Simulation summary

Formula  Space group  Method  Reflectance at a wavelength of 450 nm [%]  Reflectance at a wavelength of 550 nm [%]  Reflectance at a wavelength of 633 nm [%]  Reflectance at a wavelength of 650 nm [%]
YGa2  P6/mmm, no. 191  r2SCAN  43  47  48  50
AgAuZn2  Cm, no. 8  r2SCAN  64  70  75  77